According to DFT (r2SCAN), tetragonal yttrium digermanate (remark: without LO-TO splitting) has a highest phonon wavenumber at q = 0 (without LO–TO splitting) of 888 cm-1.
At the EAM (force field) level, AlCu₅Ni₆ (Immm) (+2% uniaxial strain along [010]) shows a strain energy of 1.257 meV/atom and a uniaxial stress (tension positive) of 1.686 GPa.
According to DFT (PBEsol), ordered In₀.₂Al₀.₈N (Imm2) (remark: without LO-TO splitting) has a highest phonon wavenumber at q = 0 (without LO–TO splitting) of 768 cm-1.
At the DFT (LDA) level, Pt₇V (Fm3̄m) (at 8 GPa) (remark: doubtful) shows a total magnetic moment per atom of 0.13 Bohr magnetons per atom.
At the DFT (r2SCAN) level, MoCa₂SrN₄ (Pmn2₁) (at 2 GPa) (remark: doubtful) shows an orientationally averaged effective hole mass (harmonic average) of 1.861 m_0.
At the hybrid DFT (HSE06) level, ZnAg₂SiS₂Te₂ (C2) shows a strong-absorption edge at α = 10 × 10⁴ cm⁻¹ of 2.851 eV, an optical reflectance for 589 nm light of 24.83 %, a real part of the complex refractive index at 589 nm of 2.983, an optical constant k at λ = 589 nm of 0.095, a real part of the complex refractive index at 193 nm of 2.215 and an optical constant k at λ = 193 nm of 1.906.
At the hybrid DFT (HSE06) level, BiNa₂LaS₄ (P1̄) shows a theoretical lowest direct bandgap of 3.401 eV.
According to vdW-DF2, VZr₂S₂Se₄ (P3m1) (remark: doubtful: it includes the strain energy of another functional's geometry) has an E_form of -1.26 eV/atom.
According to Stillinger-Weber (force field), HgCdSTe (R3m) (+2% biaxial strain in the (0001) plane, other dimensions held) (remark: without LO-TO splitting) has a highest phonon wavenumber at q = 0 (without LO–TO splitting) of 313 cm-1.
According to PBEsol+D3(BJ), C4H12Cl2CuN20 (P4nc) has a highest spin magnetic moment among all atomic sites of 0.600 μB.
At the optPBE-vdW level, ordered NiMoSi₁.₅Ge₀.₅ (P4mm) shows an average volume per atom of 13.5 A^3/atom.
According to DFT (r2SCAN), Mn₅B₆ (Cmmm) (spins ferromagnetic) has an E_form of -0.43 eV/atom.
At the DFT (PBEsol) level, ReCsCl₆ (R3̄m) (at 1 GPa) shows an average volume per atom of 27.8 A^3/atom.
At the MN12-L level, sudovikovite (platinum(IV) selenide) (+0.5% uniaxial strain along [11-20]) shows an average DOS within approximately ±0.2 eV of the Fermi level of 0.069 states/eV per atom.
At the SG4 level, TlY₂CsS₄ (P6̄m2) shows a Debye temperature from elastic wave velocities of 255.9 K.
According to MACE-MPA-0 (machine-learned potential), PbZr₄C₂Se (P6̄m2) has a Hill shear modulus of 69.20 GPa, an E_VRH of 175.9 GPa, an elastic stiffness constant C11 of 233.9 GPa, an elastic stiffness constant C12 of 78.88 GPa, an elastic stiffness constant C13 of 78.52 GPa and an elastic stiffness constant C33 of 214.4 GPa.